aqueous cleavage of the Si-O bond of Si(CH3)3-OSi(CH3)2(OSi(CH3)3) by OH⁻, associative attack at 1 molar etchant, with 3 more water molecules included explicitly / r²SCAN-D4/SMD//B3LYP-D4 (remark: this method missed its lab check) / G(reactant complex) − G(separated reactants) at 25 °C: 29.4 kJ mol⁻¹ / G$_{rel}$ of the 1st TS (forming Si–O bond, 25 °C, zero at separated reactants): 81.4 kJ mol⁻¹ / relative Gibbs energy of the intermediate adduct (25 °C, separated reactants taken as zero): 72.9 kJ mol⁻¹ / Gibbs free energy of TS2 (Si–O bond cleavage) relative to the separated reactants at 25 °C: 88.5 kJ mol⁻¹ / G(product complex) − G(separated reactants) at 25 °C: 13.7 kJ mol⁻¹
aqueous Si-N bond scission in Si(NHSiH$_3$)$_3$-NH$_2$ (a cluster representing silicon nitride) by H$_3$PO$_4$ in the presence of H$_3$O⁺, 3 extra explicit H2O, [preassociated etchant] = 1 M, associative mechanism / ωB97M-V/C-PCM//B3LYP-D4 (remark: this method missed its lab check) / G(reactant complex) − G(separated reactants) at 25 °C: -3.1 kJ mol⁻¹ / relative Gibbs energy of intermediate 1 (adduct, 25 °C, separated reactants = 0): -14.0 kJ mol⁻¹ / G$_{rel}$ of the 2nd TS (H transfer, 25 °C, reference: reactants at infinite separation): -13.8 kJ mol⁻¹ / Gibbs energy ΔG of the 2nd intermediate (addition complex) relative to the infinitely separated reactants at 25 °C: -48.0 kJ mol⁻¹ / ΔG‡ for Si-N bond cleavage via TS3 measured from the separated reactants at 25 °C: -37.7 kJ mol⁻¹ / G(product complex) − G(separated reactants) at 25 °C: -97.5 kJ mol⁻¹
the aqueous cleavage of the Si-C bond of Si(OH)3-CH2SiH3 (a cluster model of SiC or SiCO) by water, 2 further explicit waters, in pure water, direct path with no adduct / ωB97M-V/SMD//B3LYP-D4 (remark: this method missed its lab check) / G(reactant complex) − G(separated reactants) at 25 °C: 14.1 kJ mol⁻¹ / Gibbs energy of the transition state relative to the separated reactants (Si-O forms, Si-C breaks and H transfer, 25 °C): 191.4 kJ/mol / G(product complex) − G(separated reactants) at 25 °C: -69.8 kJ mol⁻¹
H$_3$PO$_4$-induced splitting of Si(OH)$_2$F-OSi(OH)$_3$ (SiO$_2$ model cluster) at its Si–O bond with H$_3$O⁺ as co-reactant under aqueous conditions, 3 extra explicit H2O, [preassociated etchant] = 1 M, associative mechanism / LC-ωPBE-D3(BJ)/SMD//B3LYP-D4 (remark: this method missed its lab check) / G(reactant complex) − G(separated reactants) at 25 °C: 1.7 kJ mol⁻¹ / G$_{rel}$ of the 1st TS (forming Si–O bond, 25 °C, zero at separated reactants): 44.6 kJ mol⁻¹ / relative Gibbs energy of intermediate 1 (adduct, 25 °C, separated reactants = 0): 30.9 kJ mol⁻¹ / G$_{rel}$ of the 2nd TS (H transfer, 25 °C, reference: reactants at infinite separation): 51.0 kJ mol⁻¹ / Gibbs energy ΔG of the 2nd intermediate (addition complex) relative to the infinitely separated reactants at 25 °C: 44.4 kJ mol⁻¹ / ΔG‡ for Si-O bond cleavage via TS3 measured from the separated reactants at 25 °C: 46.6 kJ mol⁻¹
aqueous cleavage of the Si-Cl bond of Si(OSiH3)3-Cl (a cluster model of SiO2 with leftover Cl) by HF, reactants plus 3 explicit H2O, etchant conc. 1 M, direct non-adduct route / ωB97M-V/SMD//B3LYP-D4 (remark: this method missed its lab check) / G(reactant complex) − G(separated reactants) at 25 °C: 37.9 kJ mol⁻¹ / free-energy barrier from the separated reactants for Si–F bond formation and Si–Cl bond cleavage with hydrogen transfer at 25 °C: 50.9 kJ mol⁻¹ / G(product complex) − G(separated reactants) at 25 °C: -21.2 kJ mol⁻¹
Si(OSiH$_3$)$_2$(NH$_2$)-NHSiH$_3$ + F⁻ reaction in water (Si–N cleavage, silicon oxynitride cluster model), associative attack at 1 molar etchant, with 3 more water molecules included explicitly / PBE0-D3(BJ)/SMD//B3LYP-D4 (remark: this method missed its lab check) / G(reactant complex) − G(separated reactants) at 25 °C: 28.7 kJ mol⁻¹ / G$_{rel}$ of the 1st TS (forming Si–F bond, 25 °C, zero at separated reactants): 46.2 kJ mol⁻¹ / relative Gibbs energy of intermediate 1 (adduct, 25 °C, separated reactants = 0): 31.1 kJ mol⁻¹ / G$_{rel}$ of the 2nd TS (H transfer, 25 °C, reference: reactants at infinite separation): 46.7 kJ mol⁻¹ / Gibbs energy ΔG of the 2nd intermediate (addition complex) relative to the infinitely separated reactants at 25 °C: 42.6 kJ mol⁻¹ / G$_{rel}$ of TS3 (Si–O formation + H transfer, 25 °C, zero at isolated reactants): 88.0 kJ mol⁻¹
the aqueous cleavage of the Si-N bond of Si(NH2)-NH at a corner of the cage Si4(NH)6, whose other corners bear H (a cluster model of silicon nitride) by water (helped by H3PO4), 3 further explicit waters, etchant at 1 mol/L, associative path / LC-ωPBE-D3(BJ)/SMD//B3LYP-D4 (remark: this method missed its lab check) / G(reactant complex) − G(separated reactants) at 25 °C: -15.8 kJ mol⁻¹ / G$_{rel}$ of the 1st TS (forming Si–O bond, 25 °C, zero at separated reactants): -0.6 kJ mol⁻¹ / relative Gibbs energy of the intermediate adduct (25 °C, separated reactants taken as zero): -16.7 kJ mol⁻¹ / free energy of the second transition state (Si–N bond breaking and hydrogen transfer) with respect to the isolated reactants at 25 °C: -13.5 kJ mol⁻¹ / G(product complex) − G(separated reactants) at 25 °C: -116.0 kJ mol⁻¹
water attack facilitated by H$_3$PO$_4$(aq) on the SiN_x model cluster Si(NH$_2$)(OH)$_2$-N(SiH$_3$)$_2$ with rupture of the Si–N bond, associative attack at 1 molar etchant, with 3 more water molecules included explicitly / LC-ωPBE-D3(BJ)/SMD//B3LYP-D4 (remark: this method missed its lab check) / G(reactant complex) − G(separated reactants) at 25 °C: -9.8 kJ mol⁻¹ / G$_{rel}$ of the 1st TS (forming Si–O bond, 25 °C, zero at separated reactants): 15.9 kJ mol⁻¹ / relative Gibbs energy of intermediate 1 (adduct, 25 °C, separated reactants = 0): 1.3 kJ mol⁻¹ / Gibbs energy ΔG of the 2nd intermediate (addition complex) relative to the infinitely separated reactants at 25 °C: 0.7 kJ mol⁻¹ / Gibbs energy ΔG of transition state 3 (hydrogen transfer step) with respect to infinitely separated reactants at 25 °C: 1.7 kJ mol⁻¹ / G(INT3, adduct) − G(separated reactants) at 25 °C: -12.9 kJ mol⁻¹
the aqueous cleavage of the Si-Si bond of SiH(SiH3)F-SiH3 (a cluster model of silicon) by water, 3 further explicit waters, in pure water, associative path / DLPNO-CCSD(T)/CBS//B3LYP-D4 plus ωB97M-V/SMD solvation (remark: this method missed its lab check) / G(reactant complex) − G(separated reactants) at 25 °C: 22.0 kJ mol⁻¹ / relative Gibbs energy of the intermediate adduct (25 °C, separated reactants taken as zero): 89.7 kJ mol⁻¹ / TS2 free energy relative to the sum of the isolated reactants (Si-Si breaking, transfer of 2 H, T = 25 °C): 108.4 kJ mol⁻¹ / G(product complex) − G(separated reactants) at 25 °C: -77.5 kJ mol⁻¹
the aqueous cleavage of the Si-Si bond of SiH3-SiH3 (a cluster model of silicon) by water, 3 further explicit waters, in pure water, direct path with no adduct / LC-ωPBE-D3(BJ)/SMD//B3LYP-D4 (remark: this method missed its lab check) / G(reactant complex) − G(separated reactants) at 25 °C: 17.5 kJ mol⁻¹ / Gibbs energy of the first transition state relative to the separated reactants (Si-O forms, Si-Si breaks and 2 H transfers, 25 °C): 141.9 kJ/mol / ΔG(separated reactants → intermediate) at 25 °C, with the bond cleaved and a new substituent on the central atom: 121.9 kJ mol⁻¹ / G(product complex) − G(separated reactants) at 25 °C: -46.2 kJ mol⁻¹
Ge–O bond-breaking reaction in the etching of SiGe oxide by aqueous HF with H$_3$O⁺, modeled by the Ge(OH)$_3$-OSi(OH)$_3$ cluster, 3 extra explicit H2O, [preassociated etchant] = 1 M, associative mechanism / LC-ωPBE-D3(BJ)/SMD//B3LYP-D4 (remark: this method missed its lab check) / G(reactant complex) − G(separated reactants) at 25 °C: 27.6 kJ mol⁻¹ / Gibbs free energy of the first transition state (Ge-F bond formation and H transfer) relative to the separated reactants at 25 °C: 37.0 kJ mol⁻¹ / relative Gibbs energy of intermediate 1 (adduct, 25 °C, separated reactants = 0): 24.2 kJ mol⁻¹ / G$_{rel}$ of the 2nd TS (H transfer, 25 °C, reference: reactants at infinite separation): 28.0 kJ mol⁻¹ / Gibbs energy ΔG of the 2nd intermediate (addition complex) relative to the infinitely separated reactants at 25 °C: 24.5 kJ mol⁻¹ / ΔG‡ for Ge-O bond cleavage via TS3 measured from the separated reactants at 25 °C: 31.4 kJ mol⁻¹
aqueous In(OH)$_2$(H$_2$O)-AsH$_2$ + HF reaction (In–As cleavage, InAs cluster model), microsolvated by 3 extra waters, 1 mol/L etchant, metal binds the entering ligand first / DLPNO-CCSD(T)/CBS//B3LYP-D4 plus ωB97M-V/SMD solvation (remark: this method missed its lab check; includes the metal's uptake of water; the metal may hold too few waters) / G(reactant complex) − G(separated reactants) at 25 °C: -10.9 kJ mol⁻¹ / Gibbs free energy of the first intermediate (bond intact, new non-water ligand on the metal) relative to the separated reactants at 25 °C: 11.1 kJ mol⁻¹ / ΔG‡ of TS2 (3 H transfers) measured from the separated reactants at 25 °C: 77.0 kJ mol⁻¹ / Gibbs energy of the 2nd intermediate with respect to the infinitely separated reactants at 25 °C (bond retained, new group other than water coordinated to the metal): 20.9 kJ mol⁻¹ / ΔG‡ for In-As bond cleavage via TS3 measured from the separated reactants at 25 °C: 37.1 kJ mol⁻¹ / G(product complex) − G(separated reactants) at 25 °C: 17.5 kJ mol⁻¹
acid hydrolysis of the Si–N bond in SiH(NH$_2$)$_2$-NHSiH$_3$ (a cluster model of H-rich nitride or polysilazane) by H$_3$O⁺ in aqueous solution, associative attack at 1 molar etchant, with 3 more water molecules included explicitly / r²SCAN-D4/SMD//B3LYP-D4 (remark: this method missed its lab check) / G(reactant complex) − G(separated reactants) at 25 °C: -15.4 kJ mol⁻¹ / G$_{rel}$ of the 1st TS (forming Si–O bond, 25 °C, zero at separated reactants): -0.9 kJ mol⁻¹ / relative Gibbs energy of intermediate 1 (adduct, 25 °C, separated reactants = 0): -27.6 kJ mol⁻¹ / Gibbs energy ΔG of the 2nd intermediate (addition complex) relative to the infinitely separated reactants at 25 °C: -10.4 kJ mol⁻¹ / G(INT3, adduct) − G(separated reactants) at 25 °C: -75.0 kJ mol⁻¹ / relative Gibbs energy of TS4 (Si-O bond forming, 25 °C, separated reactants = 0): -33.7 kJ mol⁻¹
the aqueous cleavage of the In-N bond of In(OH)2(H2O)-NH2 (a cluster model of InN) by OH⁻, 3 further explicit waters, etchant at 1 mol/L, hydrolysis / LC-ωPBE-D3(BJ)/SMD//B3LYP-D4 (remark: this method missed its lab check; includes the metal's uptake of water; the metal may hold too few waters) / G(reactant complex) − G(separated reactants) at 25 °C: -14.3 kJ mol⁻¹ / activation free energy ΔG‡ for breaking the In-N bond at 25 °C (referenced to infinitely separated reactants): 13.5 kJ mol⁻¹ / G(product complex) − G(separated reactants) at 25 °C: 9.7 kJ mol⁻¹
the aqueous cleavage of the P-O bond of PO(OH)2-OSi(OH)3 (a cluster model of phosphosilicate glass) by F⁻, 3 further explicit waters, etchant at 1 mol/L, associative path / PBE0-D3(BJ)/SMD//B3LYP-D4 (remark: this method missed its lab check) / G(reactant complex) − G(separated reactants) at 25 °C: -41.7 kJ mol⁻¹ / Gibbs free energy of the first transition state (P-F bond formation and H transfer) relative to the separated reactants at 25 °C: 72.7 kJ mol⁻¹ / relative Gibbs energy of the intermediate adduct (25 °C, separated reactants taken as zero): 58.8 kJ mol⁻¹ / free energy of the second transition state (P–O bond breaking and hydrogen transfer) with respect to the isolated reactants at 25 °C: 76.0 kJ mol⁻¹ / G(product complex) − G(separated reactants) at 25 °C: -41.0 kJ mol⁻¹
the aqueous cleavage of the Zn-O bond of Zn(OH)(H2O)2-OZn(OH)(H2O)2 (a cluster model of an oxide of In, Ga, Zn or Sn, such as IGZO or ITO) by NH3, 3 further explicit waters, etchant at 1 mol/L, a path on which the metal first binds the new group / r²SCAN-D4/SMD//B3LYP-D4 (remark: this method missed its lab check; includes the metal's uptake of water; the metal may hold too few waters; forms with a further bridge, which can be much lower, were left out) / G(reactant complex) − G(separated reactants) at 25 °C: -16.4 kJ mol⁻¹ / G$_{rel}$ of the 1st TS (forming Zn–N bond, 25 °C, zero at separated reactants): 11.0 kJ mol⁻¹ / relative free energy of the pre-cleavage intermediate carrying a new non-aqua ligand on the metal (25 °C, sum of isolated reactants set to zero): -42.9 kJ mol⁻¹ / Gibbs free energy of TS2 (Zn–O bond cleavage) relative to the separated reactants at 25 °C: -7.2 kJ mol⁻¹ / G(product complex) − G(separated reactants) at 25 °C: -29.6 kJ mol⁻¹
wet-etch step in which aqueous HF$_2$⁻ breaks the Si-H bond of the silicon model cluster SiH(SiH$_3$)$_2$-H, associative attack at 1 molar etchant, with 3 more water molecules included explicitly / PBE0-D3(BJ)/SMD//B3LYP-D4 (remark: this method missed its lab check) / G(reactant complex) − G(separated reactants) at 25 °C: 31.2 kJ mol⁻¹ / Gibbs free energy of the first transition state (Si-F bond formation and 2 H transfers) relative to the separated reactants at 25 °C: 72.0 kJ mol⁻¹ / relative Gibbs energy of the intermediate adduct (25 °C, separated reactants taken as zero): 66.3 kJ mol⁻¹ / relative Gibbs energy of TS2 (Si-H cleavage and H transfer, 25 °C, separated reactants = 0): 77.2 kJ mol⁻¹ / G(product complex) − G(separated reactants) at 25 °C: -21.7 kJ mol⁻¹
the aqueous cleavage of the Ge-O bond of Ge(OH)3-OGe(OH)3 (a cluster model of GeO2) by HF2⁻, 3 further explicit waters, etchant at 1 mol/L, associative path / PBE0-D3(BJ)/SMD//B3LYP-D4 (remark: this method missed its lab check) / G(reactant complex) − G(separated reactants) at 25 °C: -6.5 kJ mol⁻¹ / G$_{rel}$ of the 1st TS (forming Ge–F bond, 25 °C, zero at separated reactants): 14.7 kJ mol⁻¹ / relative Gibbs energy of intermediate 1 (adduct, 25 °C, separated reactants = 0): 8.3 kJ mol⁻¹ / G$_{rel}$ of the 2nd TS (H transfer, 25 °C, reference: reactants at infinite separation): 11.3 kJ mol⁻¹ / Gibbs energy ΔG of the 2nd intermediate (addition complex) relative to the infinitely separated reactants at 25 °C: 13.0 kJ mol⁻¹ / ΔG‡ for Ge-O bond cleavage via TS3 measured from the separated reactants at 25 °C: 17.2 kJ mol⁻¹
OH⁻ attack on a Ti(OH)$_2$F-OTi(OH)$_3$ cluster representing TiO$_2$ with Ti–O bond rupture in aqueous medium, hydrolysis reaction, 3 additional explicit waters, etchant concentration 1 mol/L / ωB97M-V/C-PCM//B3LYP-D4 (remark: this method missed its lab check; includes the metal's uptake of water; the metal may hold too few waters; forms with a further bridge, which can be much lower, were left out) / G(reactant complex) − G(separated reactants) at 25 °C: -69.9 kJ mol⁻¹ / activation free energy ΔG‡ for breaking the Ti-O bond at 25 °C (referenced to infinitely separated reactants): -29.5 kJ mol⁻¹ / G(product complex) − G(separated reactants) at 25 °C: -34.6 kJ mol⁻¹
aqueous-phase rupture of the Zr–N linkage in ZrF$_3$-NHZr(OH)$_3$, a molecular model of surface-oxidised zirconium nitride, by water alone, 3 extra explicit H2O, pure water, hydrolysis reaction / ωB97M-V/SMD//B3LYP-D4 (remark: this method missed its lab check; includes the metal's uptake of water; the metal may hold too few waters; forms with a further bridge, which can be much lower, were left out) / G(reactant complex) − G(separated reactants) at 25 °C: -176.6 kJ mol⁻¹ / activation free energy ΔG‡ for breaking the Zr-N bond at 25 °C (referenced to infinitely separated reactants): -99.2 kJ mol⁻¹ / G(product complex) − G(separated reactants) at 25 °C: -214.8 kJ mol⁻¹
HF$_2$⁻ attack on Si(GeH$_3$)$_2$(OH)–H (molecular model of SiGe) in water with rupture of the Si–H bond, associative attack at 1 molar etchant, with 3 more water molecules included explicitly / PBE0-D3(BJ)/SMD//B3LYP-D4 (remark: this method missed its lab check) / G(reactant complex) − G(separated reactants) at 25 °C: 15.9 kJ mol⁻¹ / G$_{rel}$ of the 1st TS (forming Si–F bond, 25 °C, zero at separated reactants): 53.1 kJ mol⁻¹ / relative Gibbs energy of the intermediate adduct (25 °C, separated reactants taken as zero): 39.3 kJ mol⁻¹ / ΔG(TS2) vs. separated reactants (Si-H breaks, 2 H transfers, 25 °C): 64.4 kJ mol⁻¹ / G(product complex) − G(separated reactants) at 25 °C: -54.7 kJ mol⁻¹
hydrolytic cleavage of the boron–oxygen bond of the B$_2$O$_3$ model compound B(OH)$_2$-OB(OH)$_2$ by H2O in an aqueous medium, associative pathway in pure water, 3 extra explicit H2O / DLPNO-CCSD(T)/CBS//B3LYP-D4 plus ωB97M-V/SMD solvation (remark: this method missed its lab check) / G(reactant complex) − G(separated reactants) at 25 °C: 8.2 kJ mol⁻¹ / G$_{rel}$ of the 1st TS (forming B–O bond, 25 °C, zero at separated reactants): 41.8 kJ mol⁻¹ / relative Gibbs energy of intermediate 1 (adduct, 25 °C, separated reactants = 0): 35.7 kJ mol⁻¹ / Gibbs energy ΔG of the 2nd intermediate (addition complex) relative to the infinitely separated reactants at 25 °C: 54.6 kJ mol⁻¹ / G(INT3, adduct) − G(separated reactants) at 25 °C: 52.2 kJ mol⁻¹ / TS4 Gibbs energy ΔG referenced to the separate reactants at 25 °C (B–O bond rupture): 53.1 kJ mol⁻¹
water attack facilitated by H$_3$PO$_4$(aq) on the SiN_x model cluster Si(NH$_2$)$_3$-NH$_2$ with rupture of the Si–N bond, associative attack at 1 molar etchant, with 3 more water molecules included explicitly / PBE0-D3(BJ)/SMD//B3LYP-D4 (remark: this method missed its lab check) / G(reactant complex) − G(separated reactants) at 25 °C: -33.2 kJ mol⁻¹ / G$_{rel}$ of the 1st TS (forming Si–O bond, 25 °C, zero at separated reactants): 5.9 kJ mol⁻¹ / relative Gibbs energy of intermediate 1 (adduct, 25 °C, separated reactants = 0): -29.4 kJ mol⁻¹ / G$_{rel}$ of the 2nd TS (H transfer, 25 °C, reference: reactants at infinite separation): -17.0 kJ mol⁻¹ / Gibbs energy ΔG of the 2nd intermediate (addition complex) relative to the infinitely separated reactants at 25 °C: -21.5 kJ mol⁻¹ / G(INT3, adduct) − G(separated reactants) at 25 °C: -77.1 kJ mol⁻¹
Si-N cleavage reaction in silicon nitride wet etching by aqueous OH⁻ (model cluster Si(OH)$_3$-N(SiH$_3$)$_2$), associative attack at 1 molar etchant, with 3 more water molecules included explicitly / ωB97M-V/C-PCM//B3LYP-D4 (remark: this method missed its lab check) / G(reactant complex) − G(separated reactants) at 25 °C: -22.5 kJ mol⁻¹ / Gibbs free energy of the first transition state (Si-O bond formation and H transfer) relative to the separated reactants at 25 °C: 43.4 kJ mol⁻¹ / relative Gibbs energy of the intermediate adduct (25 °C, separated reactants taken as zero): 8.9 kJ mol⁻¹ / free energy of the second transition state (Si–N bond breaking and hydrogen transfer) with respect to the isolated reactants at 25 °C: 40.1 kJ mol⁻¹ / G(product complex) − G(separated reactants) at 25 °C: -35.8 kJ mol⁻¹